Calculated properties

At the r2SCAN+rVV10 level, the reaction Si-C + H2S → Si-SH + H-C of one molecule with one Si-C bond in organosilicate glass (SiCOH) with CH2 as a quarter of its bridges (modelled as Si32C16O48H32) (at one 1.85 Å bond picked for a low transition state, with the attacked Si bonded to 2 O and 2 C, and the leaving C to 2 H and 2 Si at angles of 106°, 111° and 114° to the bond) (remark: this method missed its lab check on reaction energies; the glass is a bond-switching model) shows a free energy of reaction (each gas at 1 bar, 25 °C) of 0.93 eV, a free energy of reaction (each gas at 1 bar, 400 °C) of 1.49 eV and a free energy of reaction (each gas at 1 bar, 900 °C) of 2.19 eV. According to r2SCAN+rVV10, the reaction Si-O + NH3 → Si-NH2 + H-O of one molecule with one Si-O bond in amorphous SiO2 (low density) (attack on the Si of one SiO4 unit, at a 1.63 Å bond selected for a low-lying TS and product, leaving O shared by 2 Si at an angle of 160°) (remark: this method missed its lab check on reaction energies; the glass is a bond-switching model) has a free energy of reaction (each gas at 1 bar, 25 °C) of 0.38 eV, a free energy of reaction (each gas at 1 bar, 400 °C) of 0.99 eV and a free energy of reaction (each gas at 1 bar, 900 °C) of 1.75 eV. According to r2SCAN+rVV10, the reaction Si-H + HBr → Si-Br + H2 of one molecule with one Si-H bond in Si-rich a-SiN:H with 13 at.% H (Si52N56H16 model) (typical bond, 1.48 Å, Si bonded to 1 H, 2 N, 1 Si, leaving H bonded to 1 Si) (remark: this method missed its lab check on reaction energies; the glass is a bond-switching model) has a free energy of reaction (each gas at 1 bar, with the by-product removed to the gas, 25 °C) of -0.05 eV, a free energy of reaction (each gas at 1 bar, with the by-product removed to the gas, 400 °C) of 0.06 eV and a free energy of reaction (each gas at 1 bar, with the by-product removed to the gas, 900 °C) of 0.19 eV. At the r2SCAN+rVV10 level, the reaction Si-O + HCl → Si-Cl + H-O of one molecule with one Si-O bond in amorphous HfSiO4 (at one 1.65 Å bond picked as typical, with the attacked Si bonded to 4 O, and the leaving O to 1 Si and 2 Hf at angles of 95° and 127° to the bond) (remark: this method missed its lab check on reaction energies; a learned potential made the glass; other bonds change too; the search is unsure in glasses with a metal; the molecule splits at another bond first) shows a free energy of reaction (each gas at 1 bar, 25 °C) of 1.66 eV, a free energy of reaction (each gas at 1 bar, 400 °C) of 2.27 eV and a free energy of reaction (each gas at 1 bar, 900 °C) of 3.04 eV.